First-principles data

At the DFT (r2SCAN) level, a C dangling bond (backed by three Si, a C adatom over a second-layer C) near the interface of SiO2 on the polar faces of 4H-SiC (model 2) (0.4 Å into the amorphous SiO2 from interface 1, the Si face, (0001), of 4H-SiC against SiO2) (remark: one site in one model; the same calculation in HSE06 missed its lab check) shows a transition level above valence band of 4H-SiC (+1/0) of 2.05 eV.